Compound & Space group & Case & Method & Remark & Result \\
\hline
Co4CuSi7 & P-43m & - & MACE-MPA-0 (machine-learned potential) & - & heat of formation -0.4 eV atom⁻¹ \\
HfTaSe3Te & Pm & - & r2SCAN+D3(BJ) & - & cell parameter a 6.336 angstrom; lattice parameter b 3.651 angstrom; c-axis lattice parameter 12.78 angstrom; ∠(a, c) of the conventional cell 90.12 deg \\
chalcopyrite LiGaSe2 & - & - & vdW-DF2 & doubtful: it includes the strain energy of another functional's geometry & heat of formation -1.0 eV atom⁻¹ \\
L12 HfRh3 (111) & - & 9.0 Å film & DFT-PBEsol & - & E_surf 2.4 J/m2 \\
PdPt2Co3O6 (010) & C2/m & 4.2 Å film & DFT-PBEsol & - & vacuum work function 4.7 eV \\
Ga2AlAs3 (010) & Imm2 & 12.1 Å film & r2SCAN+D4 & - & EA 4.1 eV \\
Zr4C3N (11-20) & R-3m & 8.3 Å film & DFT (LDA) & - & vacuum work function 3.7 eV \\
Sn2TeS2Se & Cm & - & PBE+D3(BJ) & - & cell parameter a 13.72 angstrom; lattice parameter b 3.838 angstrom; c-axis lattice parameter 6.589 angstrom; volumetric mass density 5.545 g/cc; average nearest-neighbor distance ⟨d_NN⟩ 2.658 angstrom; ∠(a, c) of the conventional cell 118.7 deg \\